r²SCAN+rVV10 with HSE06 band edges predicts that Pnma Ni3B(010) on top of Fm-3m Na2Te(110), coincidence cell 2 (remark: this method failed a lab check: a barrier's change between two metals on one substrate) has an n-type Schottky barrier of 0.855 eV and a p-type Schottky barrier of 1.86 eV.
r²SCAN with HSE06 band edges gives ReSi on Si(111) an n-type Schottky barrier of 0.395 eV and a p-type Schottky barrier of 0.724 eV.
r²SCAN+rVV10 with HSE06 band edges gives P21/m HfTe3(001) on top of R-3c InF3(01-12) (remark: this method failed a lab check: a barrier's change between two metals on one substrate) an n-type Schottky barrier of 0.605 eV and a p-type Schottky barrier of 5.83 eV.
r²SCAN+rVV10 with HSE06 band edges predicts that monolayer MoS2 on TiN(100) (remark: this method failed a lab check: a barrier's change between two contacts, against spectra) has an n-type Schottky barrier of 0.134 eV and a p-type Schottky barrier of 1.94 eV.
r²SCAN+rVV10 with HSE06 band edges predicts that P63/mmc Co(0001) on top of Fm-3m CdF2(111), coincidence cell 2 (remark: this method failed a lab check: a barrier's change between two metals on one substrate) has an n-type Schottky barrier of 0.604 eV and a p-type Schottky barrier of 4.62 eV.
r²SCAN+rVV10 with HSE06 band edges gives Cmcm YSi(001) on top of Fm-3m NaCl(100), coincidence cell 2 (remark: this method failed a lab check: a barrier's change between two metals on one substrate) an n-type Schottky barrier of 1.21 eV and a p-type Schottky barrier of 5.47 eV.
r²SCAN+rVV10 with HSE06 band edges gives Fd-3m ZrW2(110) on top of F-43m ZnSe(110) (remark: this method failed a lab check: a barrier's change between two metals on one substrate) an n-type Schottky barrier of 0.335 eV and a p-type Schottky barrier of 2.01 eV.
r²SCAN+rVV10 with HSE06 band edges gives Fm-3m ZrN(100) on Fm-3m NaF(100) (remark: this method failed a lab check: a barrier's change between two metals on one substrate) an n-type Schottky barrier of 0.543 eV and a p-type Schottky barrier of 8.29 eV.
r²SCAN+rVV10 with HSE06 band edges gives C2/m NbAs2(001) on P-3m1 CaO2H2(0001) (remark: this method failed a lab check: a barrier's change between two metals on one substrate) an n-type Schottky barrier of 0.935 eV and a p-type Schottky barrier of 5.21 eV.
r²SCAN+rVV10 with HSE06 band edges gives Pm-3n V3Sn(110) on Fd-3m C(110), fit 2 (remark: this method failed a lab check: a barrier's change between two metals on one substrate) an n-type Schottky barrier of 4.15 eV and a p-type Schottky barrier of 1.16 eV.
r²SCAN+rVV10 with HSE06 band edges predicts that I4/mmm In(001) on P-3m1 SrMg2As2(10-11), fit 4 (remark: this method failed a lab check: a barrier's change between two metals on one substrate) has an n-type Schottky barrier of 0.828 eV and a p-type Schottky barrier of 1.03 eV.
r²SCAN+rVV10 with HSE06 band edges predicts that Pm-3m LaCd(100) on top of Fm-3m CaO(100) (remark: this method failed a lab check: a barrier's change between two metals on one substrate) has an n-type Schottky barrier of 2.38 eV and a p-type Schottky barrier of 2.93 eV.
r²SCAN+rVV10 with HSE06 band edges predicts that Imm2 Cu2GeTe3(010) on top of F-43m AlSb(100), coincidence cell 2 (remark: this method failed a lab check: a barrier's change between two metals on one substrate) has an n-type Schottky barrier of 1.38 eV and a p-type Schottky barrier of 0.179 eV.
r²SCAN with hybrid band edges gives amorphous LaPO4 on GaN (remark: a learned potential made the glass; this method failed a lab check: barrier for electrons) a CBO (LaPO4 relative to GaN) of 3.29 eV.
r²SCAN+rVV10 with HSE06 band edges predicts that monolayer WSe2 on TaN(100) (remark: this method failed a lab check: a barrier's change between two contacts, against spectra) has an n-type Schottky barrier of 0.429 eV and a p-type Schottky barrier of 1.32 eV.
r²SCAN+rVV10 with HSE06 band edges gives I4/mmm In(110) on top of Pna21 ZnGeN2(010) (remark: this method failed a lab check: a barrier's change between two metals on one substrate) an n-type Schottky barrier of 1.05 eV and a p-type Schottky barrier of 2.22 eV.